Calculated properties

compound, symmetry, system, functional, remark, result
HfZrO4, Pc, "Mg on Hf's site next to Ta on Hf's site, polar orthorhombic phase, Hf and Zr in alternate (001) planes, charge -2, spin 1/2, about C1 symmetry, nucleus: Hf with 7 O at 2.04 to 2.27 Å, 3.8 Å from the atom with the most spin", PBEsol on HSE06 geometries, hardly checked against measurements for such a metal; the isotropic part lacks core polarization, isotropic component of the ¹⁷⁷Hf hyperfine tensor 1.86 MHz; ¹⁷⁷Hf dipolar HFC A_dip (A∥ = A_iso + 2A_dip) 0.47 MHz
"hydroxylated α-cristobalite SiO2(101) (single silanols, 4.9 OH/nm²)", -, "band of the antisymmetric Si-Cl stretch of Cl bonded to Si (2 modes per cell) at the reacting site after the step O-SiMe3* + SiCl4 → O-SiCl3* + SiMe3Cl (earlier: SiMe3(NMe2) binds at O-H and loses NMe2 as HNMe2), 1.6 nm² cell", PBEsol, such values missed their lab check in r2SCAN+rVV10; the product may have lower forms, intensity-weighted average harmonic wavenumber 599 cm-1
bare monoclinic WO3(001), -, "reaction InMe3 → InMe2* + Me* (dissociative adsorption), 1.08 nm² cell", r²SCAN+rVV10, not checked against measurements, "overall reaction energy, from the separated reactants to the product -0.87 eV"
CuH(acac)(CH3) formation from Cu(acac) and CH4 via gas-phase oxidative addition, -, acac: acetylacetonate, ωB97X-D3(BJ), -, q_Hirshfeld(Cu) in the first reactant 0.41 e; length of the reacting C–H bond in the second reactant 1.10 angstrom; Mayer bond order of the reacting C-H bond in the second reactant 1.00; Hirshfeld charge at the C center of the second reactant -0.17 e